[Ta(C3H2O4)(OH)3(H2O)] in aqueous solution, distorted octahedral, singlet, ligand bound by 2 carboxyl O; ligand, in any protonation state: malonate
functional: ωB97M-V/SMD//B3LYP-D4 with no outer waters
lowest Wiberg bond order from Ta to the ligand's carboxyl O: 0.57
highest Wiberg bond order from Ta to the ligand's carboxyl O: 0.59
lowest Wiberg bond order from Ta to hydroxide: 0.97
highest Wiberg bond order from Ta to hydroxide: 0.99
Wiberg bond order from Ta to water: 0.29

H3O⁺-mediated Si–N bond hydrolysis in Si(NH2)3–N(CH3)SiH3 (SiCN cluster model) in aqueous solution, 3 additional explicit water molecules, 1 M etchant, associative mechanism
functional: ωB97M-V/C-PCM//B3LYP-D4
remark: this method missed its lab check
Gibbs energy of the third intermediate relative to the separated reactants (adduct, 25 °C): -79.6 kJ/mol
Gibbs energy of the fourth transition state relative to the separated reactants (Si-O forms and 2 H transfers, 25 °C): -10.4 kJ/mol
Gibbs energy of the fourth intermediate relative to the separated reactants (adduct, 25 °C): -91.8 kJ/mol
Gibbs energy of the fifth intermediate relative to the separated reactants (adduct, 25 °C): -50.3 kJ/mol
Gibbs energy of the sixth transition state relative to the separated reactants (H transfer, 25 °C): -49.9 kJ/mol
Gibbs energy of the sixth intermediate relative to the separated reactants (adduct, 25 °C): -63.4 kJ/mol

NH2-functionalized (101) face of α-cristobalite SiO2 (4.9 groups/nm²), band of the symmetric N-H stretch of weakly hydrogen-bonded NH2 bonded to Si (the lower in wavenumber of 2 such; 4 modes per cell), 1.6 nm² supercell
functional: rev-vdW-DF2
remark: one of several forms of this termination
mean length of the stretching bonds: 1.028 Å

unsupported 6-cation-layer slab model of the brookite TiO2 (100) surface, reference cell for hkl: 9.2 × 5.4 × 5.1 Å, adsorbate loading per face: 4 H2O per 28 Å²
functional: r²SCAN on r²SCAN+rVV10 geometries
remark: not checked against measurements; some molecules are loosely bound and turn easily; sensitive to the arrangement of H
magnitude of the difference between its faces' vacuum levels: 0.01 eV

a-InZnO (In:Zn = 1:3), O atom (bonded to 1 In and 3 Zn; 3.87 Å from the defect) at an O vacancy holding one H (charge +1; as H on metal; the missing O was bonded to 3 In and 1 Zn; nearest metals Zn at 2.0 Å, In at 2.1 Å, In at 2.2 Å, In at 2.7 Å and Zn at 2.8 Å)
functional: LAK on r²SCAN geometries
remark: such values missed their lab check; a learned potential made the glass
quadrupole coupling C_Q of ¹⁷O: -2.84 MHz

reaction ZrF2(OH)(g) + e⁻ → ZrF(OH)⁺(g) + F⁻(g) + e⁻
functional: ωB97M-V//ωB97X-D3(BJ)
remark: not checked against measurements
thermochemical threshold energy at 0 K: 10.22 eV

sphalerite-structure AlN:Gd (33.3 at.% of cations), zero stress, one Al32Gd16N48 special quasirandom structure (SQS)
functional: DFT (PBEsol)
remark: not checked against measurements
lattice constant a: 4.670 Å

gas-phase reaction HfCp2Cl2 + B(OH)(OSiH3)2 → Hf(OB(OSiH3)2)CpCl2 + CpH, second reactant: a molecular model of boron's hydroxyl; surface modeled: silica
functional: r²SCAN-D4//ωB97X-D3(BJ)
remark: not checked against measurements; part of the path wasn't followed, so the barrier may be higher
activation enthalpy at 298 K (from separated reactants, singlet path): 52.8 kJ/mol

As_2O≡Ga• centre near the interface of Al2O3 on cation-terminated In0.5Ga0.5As(001), 0.5 Å into the In0.5Ga0.5As from interface 2, the lower cation-terminated (001) face of In0.5Ga0.5As against Al2O3, total charge 0, reaction: Ga• + HCl → Ga-Cl + H
functional: r²SCAN+rVV10
remark: one path at one site in one model; the dangling bond's spin starts on another atom; the released atom ends up bonded, not free; not checked against measurements
energy of the initial state relative to the neutral dangling bond alone and HCl in the gas: -0.26 eV
energy of the transition state relative to the neutral dangling bond alone and HCl in the gas: -0.20 eV
reaction energy from separated reactants to separated products: 0.29 eV

Cu80Si20 as a non-crystalline solid, melt-quench model
functional: r²SCAN on PBEsol geometries
remark: a learned potential made the glass
density of states at the Fermi level: 0.24 states/(eV atom)

hcp Ru(0001) / Sc-terminated C15 Al2Sc(111) junction, layers bottom-up, 4:1 surface cells, max. strain 0.6%, close-packed directions parallel
functional: DFT (PBEsol)
remark: the same calculation in r2SCAN missed its lab check; an idealized interface
work of adhesion (between the lower Ru and the upper Al2Sc): 4.28 J/m²

O-deficient orthorhombic Pca2_1 Hf0.75Zr0.25O2 with uncompensated vacancies on 3.12% of the O sites, zero stress, one Hf24Zr8O62 special quasirandom structure (SQS)
functional: r2SCAN meta-GGA
remark: not checked against measurements
theoretical band gap (counting any defect levels): 1.6 eV

16-formula-unit anatase TiO2 cell containing 1 Mg_Ti and 2 F_O, stress-free C2 structure, lowest-energy arrangement identified
functional: DFT (PBEsol)
remark: not checked against measurements
lowest zone-center optical phonon (48-atom cell, no LO-TO splitting): 69 cm-1
highest zone-center optical phonon (48-atom cell, no LO-TO splitting): 844 cm-1

non-crystalline Ta2O5 with 4.7 surface OH groups per square nanometer, reaction C5H13O2Si* + H2O → C5H14O3Si + H* at a full inhibitor layer of trimethoxy(propyl)silane (bound by Si(nPr)(OMe)3 + H* → SiC5H13O2* + CH4O; 1.6 per nm²), in-plane cell area 1.27 nm², pressure of the gas 10 Pa
functional: transition-state theory on rev-vdW-DF2//r²SCAN+rVV10
remark: r2SCAN+rVV10 missed its lab check on layers' densities and losses; one patch of a glass that a learned potential made; other bonds change too; the slab has a lower form; with estimated vibrations
log10 of the rate constant of the reaction from the adsorbed state in s⁻¹ (250 °C): -10.8

clean NiSi(010) surface (indexed in Pnma with b as the shortest axis), surface Ni atom (bonded to 4 Si, and to C and Al of the adsorbate; 0.4 Å above the adsorbate-free surface's top heavy atom) beside intact adsorbed AlEt3, areal coverage of 0.89 per square nanometer
functional: r²SCAN ΔSCF on r²SCAN+rVV10 geometries
remark: its lab check passed, but had no case like this; the thin slab distorts; the surface is metastable, as it has a lower form; its calibration, in a metal, may not carry over; at best metastable, as a reacted form is lower
core-level Ni 2p3/2 binding energy (from the Fermi level, calibrated to one measured line): 853.22 eV

Zr(NEtMe)4 adsorbed on fluorinated monoclinic ZrO2(-111), with 18.0 F per nm², coverage 0.75 per nm², intact
functional: rev-vdW-DF2//r²SCAN+rVV10
remark: not checked against measurements; the surface is metastable, as it has a lower form; a bond of the surface opens
adsorption energy (negative if bound): -2.01 eV

gaseous CClBrI2, name: bromochlorodiiodomethane
functional: r²SCAN-D4//ωB97X-D3(BJ)
remark: not checked against measurements
adiabatic ionization energy (the cation is rearranged): 8.92 eV
vertical electron affinity: 1.45 eV
adiabatic electron affinity: 2.21 eV
anion vertical detachment energy: 2.79 eV

single interstitial Mo atom in a-HfAl2O5, total cell charge +5, mean over cells of the lowest-energy site
functional: r2SCAN meta-GGA
remark: a learned potential made the glass
Bader charge of Mo: 2.57 e
net spin moment: 1 μB

α-Al2O3 in R-3c, C on Al's site next to C on Al's site, in its lowest form at each charge
functional: HSE06 hybrid DFT
remark: not checked against measurements
lowest principal value of the elastic dipole (positive if it expands the crystal) (charge +2, Fermi level at the valence band top): -12.6 eV
middle principal value of the elastic dipole (positive if it expands the crystal) (charge +2, Fermi level at the valence band top): -5.5 eV
highest principal value of the elastic dipole (positive if it expands the crystal) (charge +2, Fermi level at the valence band top): 29.2 eV

baddeleyite-type HfO2, Se atom occupying an O lattice site (Se(O)), on O bonded to 3 Hf at 2.08 Å on average, magnetization 0 μB per cell at charge +2 and 1 μB per cell at charge +1
functional: DD-r²SCAN + one-dimensional multiphonon theory with HSE06 coupling
remark: it has rearranged away from the named sites; a lower electronic state was found; one charge is never the lowest (negative U); from an extrapolated curve; other routes probably dominate; depends on where the coupling is taken; such values missed their lab check badly, and real capture can be far faster
direct multiphonon capture cross-section at 300 K (electron capture at charge +2): 1.7e-18 cm²

interstitial hydrogen in amorphous indium gallium zinc oxide (In:Ga:Zn = 1:3:6), q = +1, hydroxyl with O–Ga = 1.89 Å and O–Zn = 2.00 Å, next O at 2.17 Å from H
functional: r2SCAN meta-GGA
remark: a learned potential made the glass; this method's wavenumbers just missed their lab check
harmonic O-H stretch wavenumber: 3664 cm-1
O-H bond length: 0.969 Å
Bader charge of H: 0.58 e

gas-phase dissociative electron attachment e⁻ + Si(OtBu)2 → Si(OtBu) + OtBu⁻
functional: ωB97M-V//ωB97X-D3(BJ)
remark: not checked against measurements
thermochemical threshold energy at 0 K: 3.08 eV

reaction Al(CH3CH(CH2)CH3)2(Cp)* → Al(CH3CH(CH2)CH3)2* + (Cp)* on Al-terminated θ-CuAl2(001)
functional: harmonic transition-state theory on RPBE//rev-vdW-DF2
remark: an earlier saddle may be higher; no saddle was found on the path; the reactant is unbound in this method, so this means little
log10 of the forward rate constant in s⁻¹ (200 °C): 13.0
log10 of the forward rate constant in s⁻¹ (300 °C): 13.1
log10 of the forward rate constant in s⁻¹ (400 °C): 13.1

gas-phase ion-pair formation e⁻ + AlCl2(OEt) → AlCl2⁻ + OEt⁺ (rearranged) + e⁻
functional: PBE0-D3(BJ)//ωB97X-D3(BJ)
remark: not checked against measurements
thermochemical threshold energy at 0 K: 8.70 eV

MoSi2 in I4/mmm, Cu migration by the vacancy mechanism, on Si's site, paired with a vacancy of Si, rich limits set by the pure elements or spontaneous vacancies, ignoring other compounds
functional: RPBE on r²SCAN geometries
remark: the same calculation in r2SCAN missed its lab check; may not be converged with the cell's size; a lower, disordered structure isn't counted; diffusion in real samples may be far faster
activation energy of diffusion with equilibrium vacancies (Mo-rich): 2.36 eV
activation energy of diffusion with equilibrium vacancies (Si-rich): 3.05 eV

layer of Me-amd* on Ru(10-11), 1.59 nm² cell, Me-amd: N,N'-dimethylacetamidinate
functional: rev-vdW-DF2
work function (2.5 per nm²): 3.08 eV
mean Bader charge per adsorbate (2.5 per nm²): -0.72 e
work function (3.2 per nm²): 2.70 eV
mean Bader charge per adsorbate (3.2 per nm²): -0.51 e
work function (3.8 per nm²): 2.26 eV
mean Bader charge per adsorbate (3.8 per nm²): -0.52 e

hydrogenated amorphous silicon carbon nitride (SiCN:H) with 21 at.% H (model composition Si46N32C26H28), reaction Si-N + HF → Si-F + H-N of one molecule with one Si-N bond, one site chosen for a low TS energy: bond length 1.77 Å, Si under attack bound to 1 H and 3 N, departing N bound to 3 Si at 113° and 116° from the bond
functional: r²SCAN on r²SCAN+rVV10 geometries
remark: not checked against measurements; the glass is a bond-switching model; this glass's gap and easiest reactions may be those of defects
energy of the molecule beside the bond before it reacts (relative to the free gas and the empty glass): -0.36 eV

ZrAl3 in I4/mmm, V_AlV_Zr, D0_23 structure
functional: RPBE
remark: the same calculation in r2SCAN missed its lab check on diffusion in compounds
effective formation energy (stoichiometric crystal at 300 °C): 2.71 eV

H3O⁺-promoted hydrolysis of the Ge–O bond of the SiGe oxide model cluster Ge(OH)3-OSiH3 in water, 3 additional explicit water molecules, 1 M etchant, associative mechanism
functional: r²SCAN-D4/SMD//B3LYP-D4
remark: this method missed its lab check; the change with temperature is unreliable; probably too high, as the hydronium must stay beside the bond
log10 of the Eyring rate per bond in s⁻¹ (80 °C, 1 mol/L of etchant): 3.1
log10 of the Eyring rate per bond in s⁻¹ (160 °C, 1 mol/L of etchant): 3.0

NH2 on the hydroxylated (0001) surface of hexagonal La2O3 carrying 10.0 OH groups per nm², undissociated, 0.83 molecules/nm²
functional: HSE06-D3//r²SCAN+rVV10
remark: not checked against measurements; one of several forms of this termination; the surface is metastable, as it has a lower form
adsorption energy (negative if bound): -0.54 eV

homogeneous gas reaction MoOCl4 + N2H4 → Mo(NH2NH)(OH)Cl4 (addition route)
functional: ωB97X-D3(BJ)
Hirshfeld charge on the Mo in the first reactant: 0.82 e
H-N distance (reacting bond in the second reactant): 1.02 Å
H-N Mayer bond order (reacting bond in the second reactant): 0.99

a-In–Ga–Zn–O with cation ratio In:Ga:Zn = 1:3:2, O atom (neighbours Ga at 1.81 Å (which has 4 O), Zn at 1.96 Å (4 O), In at 2.11 Å (5 O)), no defects, quench #2, broadening = 1 eV, energy calibrated to expt. ZnO peak
functional: r²SCAN with a full core hole
remark: not checked against measurements; a learned potential made the glass
peak cross-section of the O K-edge absorption (1st of 3 peaks): 0.77 Mb
peak cross-section of the O K-edge absorption (2nd of 3 peaks): 0.81 Mb
peak cross-section of the O K-edge absorption (3rd of 3 peaks): 0.95 Mb